Simulation summary

crystal	space group	system	theory	result
ZrVS4	Pc	spins ferromagnetic	r²SCAN	largest local spin magnetic moment μ_spin 1.316 Bohr magnetons
PdCoSi4	R-3m	at 16 gigapascals	PBE	volume per atom 13.3 Å3/atom
AgSbTi2O6	R3	-1.5% biaxial strain in the (0001) plane	PBE	harmonic average of the effective mass of holes over crystal directions 1.501 m_0; strain-induced change in total energy 4.375 meV per atom; mean in-plane stress (negative in compression) -3.252 GPa
low-temperature Ni3Sn2	-	+2% biaxial (001) strain at constant perpendicular cell length	PBEsol	calculated E_gap 0.00 eV